Computed values

* a-BNbO₄/Ge: dielectric-dependent PBE0 (remark: a learned potential made the glass; this method failed its lab check) calculated insulator gap 6.015 eV